Simulation summary

PET-MAD corrected by r²SCAN, by classical dynamics run on Ac₄O₉Ra₃ (R3, #146), element: O, temperature: 1200, vacancies: 2 (remark: an upper limit) finished: log10 of O's tracer diffusion coefficient (or its upper limit) at 1200 K with 2% of its sites empty, in dynamics under a potential corrected by DFT = -6.07 cm²/s, log ionic conductivity of O (or its upper limit) at 1200 K with 2% of its sites empty = -0.76 log₁₀ of S/cm